First-principles data

HSE03 run on YScN2 (space group P4/mmm), (110) facet, t_film = 4.7 Å finished: CBM depth below vacuum = 2.06 eV